Simulation summary

Q: What does HSE06 give for orthorhombic W2Nb (Cmcm, no. 63) ((100) biaxial strain, ε = +2.4%)?
A: The mean density of states in a window of roughly ±0.2 eV centred on EF is 0.387 states/eV per atom, the energy relative to the unstrained structure is 28.77 meV/atom and the average in-plane stress (σxx + σyy)/2 (tensile > 0) is 11.51 GPa.